Computed values

[HISS] interstitial O in amorphous InGaZnO4, at a site where it rests at charge 0 as a peroxide ion, with O bonded to In at 2.12 Å, In at 2.16 Å, and O bonded to In at 2.11 Å (remark: a learned potential made the glass; not checked against measurements, and a related check on crystals missed; a single hole may be bound too weakly; one site in one model): (0/-) charge transition level below the CBM = 1.19 eV, (-/2-) charge transition level below the CBM = 1.89 eV, (0/-) charge transition level above the VBM = 2.27 eV, (-/2-) charge transition level above the VBM = 1.56 eV